Calculations on a pair made of beryllium at the gallium position and boron at the gallium position in hexagonal gallium nitride (charge 0, Cs symmetry, local vibrational mode: the 10th highest of 11, in a phonon gap) with r2SCAN yield a fractional contribution to the kinetic energy of the mode from one nitrogen atom located 1.70 Å from the defect beryllium of 0.03, a fractional contribution to the kinetic energy of the mode from one nitrogen atom located 1.69 Å from the defect beryllium of 0.02, a fractional contribution to the kinetic energy of the mode from one nitrogen atom located 1.71 Å from the defect beryllium of 0.02 and a polar angle θ of the displacement relative to c (defect Be) of 2 degrees.
Calculations on a single Cr adatom at a B step (with a triangular microfacet) of Ir(111) with transition-state theory on RPBE with r²SCAN+rVV10's prefactor (remark: the same calculation in r2SCAN+rVV10 missed its lab check on barriers; the prefactor is assumed, and may be tenfold off) yield a per-path rate constant for interlayer exchange down the step at 25 °C of 0.64 s⁻¹, a per-path rate constant for interlayer exchange down the step at 100 °C of 220 s⁻¹, a per-path rate constant for interlayer exchange down the step at 250 °C of 160000 s⁻¹ and a per-path rate constant for interlayer exchange down the step at 400 °C of 6.5e+06 s⁻¹.
Calculations on the band of the symmetric Ru-N stretch of N bonded to two C and two Ru (mixed with the motion of the slab's own bonds; one mode per cell) at the reacting site after the step SiMe3* → SiMe2* + Me* (earlier: SiMe3(NMe2) dissociates at its bond to NMe2) on Ru(0001) (clean) (1.0 nm² cell) with r²SCAN+rVV10 (remark: not checked against measurements; the product may have lower forms) yield an IR intensity per cell from the dynamic dipole normal to the surface of 1.0 km/mol.
Calculations on a pair made of zirconium at the silicon position and tin at the silicon position in α-quartz silica (charge +1, spin 1/2, about C1 symmetry, nucleus: Si with 4 O at 1.59 to 1.63 Å, 3.71 Å from the atom with the most spin) with HSE06 (remark: the isotropic part lacks core polarization) yield an isotropic ²⁹Si hyperfine parameter A_iso of 1.49 MHz and an axial spin-dipolar term b of the ²⁹Si A-tensor (A∥ = a_iso + 2b) of -0.34 MHz.